| compound | system | theory | remark | result |
|---|---|---|---|---|
| bare RuAl(110) surface | surface Ru atom (bonded to 6 Al and 4 Ru, and to C of the adsorbate; 0.1 Å above the adsorbate-free surface's top heavy atom; one of 2 alike) beside intact adsorbed thiophene, at a coverage of 1.00/nm² | RPBE ΔSCF on r2SCAN+rVV10 geometries | its lab check passed, but had no case like this; its calibration, in a metal, may not carry over; at best metastable, as a reacted form is lower | core-level Ru 3d5/2 binding energy (from the Fermi level, calibrated to one measured line) 278.85 eV |
| Ru(0001), with a quarter layer of O in hcp hollows (2×2) | surface Ru atom (bonded to 9 Ru, and to Si of the adsorbate; 1.2 Å below the adsorbate-free surface's top heavy atom) beside intact adsorbed SiCl2, coverage 0.99 per nm² | RPBE ΔSCF on r2SCAN+rVV10 geometries | its lab check passed, but had no case like this; a bond of the surface opens | core-level Ru 3d5/2 binding energy (from the Fermi level, calibrated to one measured line) 279.73 eV; core-level Ru 3d5/2 binding-energy shift (relative to the substrate's own line) -0.27 eV |
| Ir(111) surface with a 1/4 ML (2×2) oxygen overlayer in fcc hollow sites | Ru atom (in C10H9Ru; bonded to 10 C) of the adsorbed product of the step RuCp2 → C10H9Ru* + H* (RuCp2 dissociates at a C-H bond of a ring), at a coverage of 0.98/nm² | PBEsol ΔSCF on r2SCAN+rVV10 geometries | its lab check passed, but had no case like this; its calibration, in a metal, may not carry over; the product may have lower forms; less sure for a transition metal in a compound | core-level Ru 3d5/2 binding energy (from the Fermi level, calibrated to one measured line) 279.86 eV |